Computed values

spinel Co₃Se₄(2 1 0) slab / DFT (r2SCAN) / surface energy σ 0.87 J m-2